polar o-HfO2 with 3.12% of the cations replaced by Sr and 1.56% of the O sites left vacant as compensation, (001) film at -2% biaxial strain, one quasi-random Hf31SrO63 cell, uniform polarization reversal with the polar and spacer layers swapping roles
functional: r2SCAN+rVV10
remark: this method missed its lab check; real films switch at far lower fields
intrinsic coercive field from the path's steepest slope (forward): 16.4 MV/cm
intrinsic coercive field from the path's steepest slope (backward): 15.1 MV/cm

Pca2₁ ZrO2 with 3.12% Ga on cation sites and 1.56% F on anion sites, stress-free, one quasi-random Zr31GaO63F cell, uniform polarization reversal with oxygen crossing the cation planes, through Pbcm
functional: DFT-LDA
remark: the same calculation in r2SCAN+rVV10 missed its lab check; real films switch at far lower fields
intrinsic coercive field from the path's steepest slope (forward): 12.7 MV/cm
intrinsic coercive field from the path's steepest slope (backward): 12.7 MV/cm